Simulation summary

Si, C substitutional paired with interstitial O, charge 0, Cs symmetry, local vibrational mode: the 3rd highest of 5
functional: PBEsol at r2SCAN's lattice
harmonic vibrational frequency (64-site supercell, single k-point): 610 1/cm

a-InGaZnO$_4$ (cooling rate 3 K/ps), Zn atom (bonded to 4 O; 3.11 Å from the defect) at an O vacancy holding two H (charge +2; as one H on metal and a hydroxyl; the missing O was bonded to 2 In, 1 Ga and 1 Zn; nearest metals Ga at 1.9 Å, Zn at 2.1 Å, In at 2.3 Å, In at 2.5 Å and Zn at 3.3 Å)
functional: LAK on r2SCAN geometries
remark: such values missed their lab check; a learned potential made the glass
⁶⁷Zn C_Q: 21.5 MHz